Simulation summary

Crystal  Symmetry  Functional  Remark  Result
anatase HfO2  I41/amd  DFT-LDA  doubtful: it includes the strain energy of another functional's geometry  total energy relative to the CaF₂-type structure 17.40 meV atom⁻¹
ZrSc₂SrO₆  R32  WC  doubtful: it includes the strain energy of another functional's geometry  formation energy -3.5 eV per atom
CuCd  P4mm  PET-OMAD-S (machine-learned potential)  -  cell volume per atom 15 A^3/atom
Al₃PAsSb  P3m1  PET-OMAD-S (machine-learned potential)  -  lowest zone-center optical phonon frequency (negative if imaginary) 51.72 cm⁻¹